{"formula": "ordered CuIn₀.₅Ga₀.₅Se₂", "sg": "#82", "case": "uniaxial strain ε = +1% along [110]", "xc": "PBEsol", "strain energy E_s [meV per atom]": 0.496, "applied uniaxial stress (σ > 0 for tension) [GPa]": 0.708}
{"formula": "lead cadmium selenide (PbCdSe₂)", "sg": "#166", "case": "uniaxial strain ε = +1% along [0001]", "xc": "PBEsol", "strain energy E_s [meV per atom]": 0.378, "applied uniaxial stress (σ > 0 for tension) [GPa]": 0.532}
{"formula": "barium tin lead oxide (Ba₂SnPbO₆)", "sg": "#12", "case": "uniaxial strain ε = +1% along [100]", "xc": "PBEsol", "strain energy E_s [meV per atom]": 0.796, "applied uniaxial stress (σ > 0 for tension) [GPa]": 1.712}
{"formula": "Ruddlesden-Popper Ba2SnO4", "sg": "I4/mmm", "case": "+1.6% biaxial strain in the (001) plane, other dimensions held", "xc": "rev-vdW-DF2", "strain energy E_s [meV per atom]": 5.644, "mean biaxial stress (tension positive) [GPa]": 3.555}
{"formula": "AlIn3N2PAs", "sg": "P1", "case": "-3% uniaxial strain along [001]", "xc": "r2SCAN+D3(BJ)-ATM", "strain energy E_s [meV per atom]": 6.529, "applied uniaxial stress (σ > 0 for tension) [GPa]": -3.581}
{"formula": "ordered InAs₀.₈Sb₀.₂", "sg": "#119", "case": "uniaxial strain ε = +0.8% along [001]", "xc": "SOGGA", "strain energy E_s [meV per atom]": 0.250, "applied uniaxial stress (σ > 0 for tension) [GPa]": 0.353}
{"formula": "η-AuSn₄", "sg": "#68", "case": "uniaxial strain ∥ [100]: +3%, transverse dimensions constant", "xc": "MACE-MPA-0 (machine-learned potential)", "strain energy E_s [meV per atom]": 4.814, "applied uniaxial stress (σ > 0 for tension) [GPa]": 1.881}
{"formula": "palladium diantimonide (PdSb₂)", "sg": "#58", "case": "uniaxial strain ε = +2.4% along [010]", "xc": "PET-OMAD-S (machine-learned potential)", "strain energy E_s [meV per atom]": 4.286, "applied uniaxial stress (σ > 0 for tension) [GPa]": 2.471}
{"formula": "rubidium gold hydride (Rb₂AuH₅)", "sg": "#107", "case": "+3.6% equibiaxial strain in (001)", "xc": "PBEsol+D3(BJ)", "strain energy E_s [meV per atom]": 2.699, "mean biaxial stress (tension positive) [GPa]": 0.750}
{"formula": "magnesium lead sulfide (Mg₃Pb₄S₇)", "sg": "#166", "case": "uniaxial strain ε = +2.25% along [0001]", "xc": "PET-MAD-S 1.6 (machine-learned potential)", "strain energy E_s [meV per atom]": 3.162, "applied uniaxial stress (σ > 0 for tension) [GPa]": 2.033}
{"formula": "Ca₃PBr₃", "sg": "#221", "case": "uniaxial strain ε = -0.5% along [001]", "xc": "PET-OMat-S (machine-learned potential)", "strain energy E_s [meV per atom]": 0.192, "applied uniaxial stress (σ > 0 for tension) [GPa]": -0.418}
{"formula": "ordered In₀.₈Al₀.₂Sb", "sg": "#119", "case": "strained +0.75% in shear between [110] and [001]", "xc": "r2SCAN", "strain energy E_s [meV per atom]": 0.186, "tangential stress [GPa]": 0.234}
{"formula": "A-lanthana", "case": "uniaxial strain ε = -3% along [11-20]", "xc": "PET-OMAD-S (machine-learned potential)", "remark": "doubtful: it relaxed to a cell whose proportions differ from the given one's by over 8%", "strain energy E_s [meV per atom]": 7.687, "applied uniaxial stress (σ > 0 for tension) [GPa]": -4.085}
{"formula": "chalcopyrite zinc germanium arsenide", "case": "uniaxial strain ε = -2% along [100]", "xc": "SevenNet-0 (machine-learned potential)", "strain energy E_s [meV per atom]": 0.961, "applied uniaxial stress (σ > 0 for tension) [GPa]": -0.646}
{"formula": "ordered Sr₀.₅Ca₀.₅Bi₂O₄", "sg": "#8", "case": "+2.4% equibiaxial strain in (100)", "xc": "PET-OMAD-S+D3(BJ) (machine-learned potential)", "strain energy E_s [meV per atom]": 5.394, "mean biaxial stress (tension positive) [GPa]": 2.156}
{"formula": "Cu2ZnSiSSe3", "sg": "Cm", "case": "-0.8% biaxial strain in the (001) plane", "xc": "r2SCAN", "strain energy E_s [meV per atom]": 0.750, "mean biaxial stress (tension positive) [GPa]": -0.752}